DFT results

With LAK on r²SCAN geometries, we obtain for a Zn atom (bonded to 4 O at 1.95 to 2.05 Å) in amorphous In-Ga-Zn-O (In:Ga:Zn = 5:1:6) (pristine structure from quench run 1) (remark: such values missed their lab check; a learned potential made the glass) a quadrupole coupling C_Q of ⁶⁷Zn of 21.6 MHz.
Calculations on a Zn atom (bonded to 5 O; 3.21 Å from the defect) at an O vacancy (charge +2; the missing O was bonded to 2 Ga and 1 Zn; nearest metals Ga at 1.9 Å, Zn at 1.9 Å, Ga at 2.0 Å, Zn at 3.2 Å and Zn at 3.3 Å) in a-InGaZnO<sub>4</sub> obtained at a quenching rate of 3 K ps⁻¹ with HSE06 on r²SCAN geometries (remark: such values missed their lab check; a learned potential made the glass) yield a quadrupole coupling C_Q of ⁶⁷Zn of 19.2 MHz.
Calculations on a Zn atom (neighbours O at 1.99, 2.01, 2.10 and 2.11 Å; H at 1.82 Å; nearest metal Zn at 2.92 Å; 1.82 Å from the defect) at interstitial H (charge -1; as H on metal; nearest metals Zn at 1.8 Å, In at 1.9 Å, Zn at 2.8 Å, Ga at 3.0 Å and Zn at 3.2 Å) in amorphous In-Ga-Zn oxide (In:Ga:Zn = 1:2:1) with LAK on r²SCAN geometries (remark: such values missed their lab check; a learned potential made the glass; usually not the lowest form at this charge; includes a lasting rearrangement of the glass) yield a quadrupole coupling C_Q of ⁶⁷Zn of 13.1 MHz and a field-gradient asymmetry η of 0.58.
With r²SCAN, we obtain for a Zn atom (bonded to 4 O; 3.46 Å from the defect) at an O vacancy holding one H (charge +1; as H on metal; the missing O was bonded to 1 In and 3 Zn; nearest metals Zn at 2.0 Å, Zn at 2.0 Å, In at 2.4 Å, Zn at 2.4 Å and Zn at 3.2 Å) in amorphous indium zinc oxide with an atomic In:Zn ratio of 1:3 (remark: such values missed their lab check; a learned potential made the glass) a quadrupole coupling C_Q of ⁶⁷Zn of 41.1 MHz and a field-gradient asymmetry η of 0.40.
With HSE06 on r²SCAN geometries, we obtain for a Zn atom (bonded to 4 O; 3.45 Å from the defect) at interstitial H (charge +1; as a hydroxyl; nearest metals Zn at 2.4 Å, Zn at 2.6 Å, Zn at 2.6 Å, Zn at 2.6 Å and Zn at 2.7 Å) in amorphous gallium zinc oxide with an atomic Ga:Zn ratio of 1:5 (remark: such values missed their lab check; a learned potential made the glass) a quadrupole coupling C_Q of ⁶⁷Zn of 36.2 MHz.
With HSE06 on r²SCAN geometries, we obtain for a Zn atom (bonded to 5 O at 2.01 to 2.13 Å) in amorphous In-Ga-Zn-O (In:Ga:Zn = 2:1:1) (pristine structure from quench run 1) (remark: such values missed their lab check; a learned potential made the glass) a quadrupole coupling C_Q of ⁶⁷Zn of -12.7 MHz.
Calculations on a Zn atom (bonded to 4 O; 3.53 Å from the defect) at interstitial H (charge -1; as H on metal; nearest metals Ga at 1.5 Å, Zn at 2.6 Å, Ga at 3.0 Å, Ga at 3.0 Å and Ga at 3.1 Å) in amorphous In-Ga-Zn-O (In:Ga:Zn = 1:3:2) with r²SCAN (remark: such values missed their lab check; a learned potential made the glass; usually not the lowest form at this charge) yield a quadrupole coupling C_Q of ⁶⁷Zn of 21.8 MHz and a field-gradient asymmetry η of 0.31.
Calculations on a Zn atom (bonded to 5 O; 3.53 Å from the defect) at an O vacancy (charge 0; the missing O was bonded to 1 In and 3 Ga; nearest metals In at 1.8 Å, Ga at 2.0 Å, Ga at 2.3 Å, Ga at 2.3 Å and Zn at 3.5 Å) in amorphous In-Ga-Zn-O (In:Ga:Zn = 2:3:1) with HSE06 on r²SCAN geometries (remark: such values missed their lab check; a learned potential made the glass; the sign means little, as η is near 1) yield a quadrupole coupling C_Q of ⁶⁷Zn of -20.3 MHz.
With HSE06 on r²SCAN geometries, we obtain for a Zn atom (bonded to 4 O; 3.73 Å from the defect) at interstitial H (charge +1; as a hydroxyl; nearest metals Zn at 2.3 Å, Zn at 2.4 Å, Zn at 2.4 Å, In at 2.5 Å and Zn at 2.6 Å) in amorphous In-Ga-Zn-O (In:Ga:Zn = 1:1:4) (remark: such values missed their lab check; a learned potential made the glass; includes a lasting rearrangement of the glass) a quadrupole coupling C_Q of ⁶⁷Zn of -16.7 MHz.
With LAK on r²SCAN geometries, we obtain for a Zn atom (bonded to 4 O at 1.94 to 2.06 Å) in amorphous In-Ga-Zn oxide (In:Ga:Zn = 1:3:6) (defect-free, quenched sample 2) (remark: such values missed their lab check; a learned potential made the glass) a quadrupole coupling C_Q of ⁶⁷Zn of 30.8 MHz.
Calculations on a Zn atom (with a share of the trapped electrons; neighbours O at 2.00, 2.09 and 2.10 Å; nearest metal Zn at 2.50 Å; 4.71 Å from the defect) at interstitial H (charge -1; as a hydroxyl; nearest metals Ga at 2.3 Å, Zn at 2.5 Å, Zn at 2.8 Å, Zn at 2.9 Å and Zn at 3.0 Å) in amorphous gallium zinc oxide with an atomic Ga:Zn ratio of 1:1 with HSE06 on r²SCAN geometries (remark: such values missed their lab check; a learned potential made the glass; metals trap two of the electrons, and in HSE06 such forms are almost never as stable as charge +1; includes a lasting rearrangement of the glass) yield a quadrupole coupling C_Q of ⁶⁷Zn of 20.3 MHz and a field-gradient asymmetry η of 0.80.
Calculations on a Zn atom (bonded to 4 O; 3.19 Å from the defect) at an O vacancy holding one H (charge -1; as H on metal; the missing O was bonded to 2 In and 2 Zn; nearest metals Zn at 1.8 Å, Zn at 1.9 Å, In at 2.1 Å, In at 2.5 Å and Zn at 3.6 Å) in amorphous In-Ga-Zn oxide (In:Ga:Zn = 4:2:3) with HSE06 on r²SCAN geometries (remark: such values missed their lab check; a learned potential made the glass; it may ionize in a larger cell; metals trap two of the electrons, and in HSE06 such forms are almost never as stable as charge +1; the sign means little, as η is near 1) yield a quadrupole coupling C_Q of ⁶⁷Zn of 18.9 MHz.